4H-SiC [P6_3mc], Al_Si-Cl_C associate, 4H polytype, charge +1, spin 1/2, on the hexagonal site of C and the hexagonal site of Si, about Cs symmetry, nucleus: Si with 3 C at 1.83 Å, 1 Cl at 2.48 Å and 3 Si at 2.62 to 2.64 Å, with the most spin by HSE06 hybrid DFT (remark: the isotropic part lacks core polarization) => isotropic hyperfine interaction with the ²⁹Si nucleus -112 MHz, anisotropic part b of the silicon-29 hyperfine interaction (where A∥ = a + 2b) -44.9 MHz